With Tersoff (force field), we obtain for SiGe (No. 164) (uniaxial strain ε = -4.5% along [0001]) a volume of 20.7 Å³/atom. Calculations on Cu2MnTiTe4 (No. 121) (under an applied pressure of 4 GPa) with DFT (PBEsol) yield a volume of 25.4 Å³/atom.